Calculated properties

* tetragonal Ca₄La₂As₃O₂ (space group I4/mmm, #139): DFT-r2SCAN enthalpy of formation -2.15 eV per atom
* trigonal Cs₂MgFeH₆ (space group P-3m1, #164): PET-OMat-S (machine-learned potential) enthalpy of formation -0.26 eV per atom
* orthorhombic Ni₃PdAu₂Zn₂ (space group Fmmm, #69): DFT-PBEsol enthalpy of formation -0.15 eV per atom
* tetragonal RuRh₃ (space group P4/mmm, #123): SCAN+rVV10 (remark: doubtful: it includes the strain energy of another functional's geometry) enthalpy of formation 0.02 eV per atom
* BaPdInSn2 (space group I4mm): DFT-HSE06 (remark: doubtful: it includes the strain energy of another functional's geometry) enthalpy of formation -0.69 eV per atom
* MgAg2Cu (space group I4/mmm): r2SCAN+D3(BJ) enthalpy of formation -0.05 eV per atom
* hexagonal SrTa₄O₁₁ (space group P6₃22, #182): optPBE-vdW enthalpy of formation -3.19 eV per atom
* tetragonal TiAuAl (space group I4mm, #107): AM05 (remark: doubtful: it includes the strain energy of another functional's geometry) enthalpy of formation -0.46 eV per atom
* tetragonal YLu₃Cu₄C₄ (space group I-42m, #121): DFT-r2SCAN enthalpy of formation -0.32 eV per atom
* orthorhombic Ca₃Zn (space group Pnma, #62): DFT-HSE06 (remark: doubtful: it includes the strain energy of another functional's geometry) enthalpy of formation -0.10 eV per atom
* tetragonal RuCo₂CuAl₄ (space group I4/mmm, #139): PET-OMat-S (machine-learned potential) enthalpy of formation -0.54 eV per atom
* triclinic CdHg₄Se₃S₂ (space group P1, #1): DFT (LDA) (remark: doubtful: it includes the strain energy of another functional's geometry) enthalpy of formation -0.31 eV per atom
* rhombohedral PtPdSi₄ (space group R-3m, #166): DFT (LDA) (remark: doubtful: it includes the strain energy of another functional's geometry) enthalpy of formation -0.36 eV per atom
* monoclinic Pd₅Se (space group C2/m, #12): r2SCAN+D3(BJ) enthalpy of formation -0.12 eV per atom
* monoclinic Ti₂Te₃ (space group C2/m, #12): PET-OMAD-S (machine-learned potential) enthalpy of formation -0.76 eV per atom
* monoclinic La₃GaO (space group C2/m, #12): SOGGA (remark: doubtful: it includes the strain energy of another functional's geometry) enthalpy of formation -1.30 eV per atom